Simulation summary

Crystal  Symmetry  Functional  Result
barium zinc aluminum fluoride (Ba$_2$ZnAlF$_9$)  Pnma, No. 62  DFT-r2SCAN  effective mass of electrons along the crystallographic b axis 0.54 m_0; c-axis electron effective mass 0.56 m_0; m$_e$* along a 0.61 m_0
sodium terbium holmium sulfide (Na$_3$TbHo$_2$S$_6$)  C2/m, No. 12  DFT-r2SCAN  effective mass of electrons along the crystallographic b axis 0.48 m_0; m$_e$* along a 0.48 m_0; effective electron mass along c* 0.72 m_0
Y2O2(O2)  C2/m  DFT-r2SCAN  electron effective mass at 40° from the a axis 0.69 m_0; effective mass of electrons along the crystallographic b axis 1.7 m_0; electron effective mass at 40° from the normal to the ab plane 8.9 m_0
lithium chromium zirconium sulfide (LiCrZrS$_4$)  Imma, No. 74  DFT-r2SCAN  effective mass of electrons along the crystallographic b axis 0.33 m_0; m$_e$* along a 0.77 m_0; c-axis electron effective mass 3.1 m_0
YCs$_2$P$_2$S$_7$  C2, No. 5  r2SCAN+rVV10  effective mass of electrons along the crystallographic b axis 0.49 m_0; electron effective mass at 5° from the normal to the ab plane 2.0 m_0; electron effective mass at 5° from the a axis 6.4 m_0
NaLuP2S6  P-1  DFT-r2SCAN  effective mass of electrons (42° from the normal to the a–c plane) 0.63 m_0; electron effective mass m$_e$* at 42° from c 1.6 m_0; electron effective mass at 3° from the a axis 2.6 m_0
Tl2Cu3PdF12  C2  DFT-r2SCAN  effective mass of electrons along the crystallographic b axis 3.5 m_0; conduction-band effective mass 9° off the bc-plane normal 4.3 m_0; electron effective mass m$_e$* at 9° from c 26 m_0
magnesium indium chromium fluoride (MgIn$_2$CrF$_6$)  I4/mmm, No. 139  r2SCAN+U  ab-plane effective electron mass 0.80 m_0; c-axis electron effective mass 0.28 m_0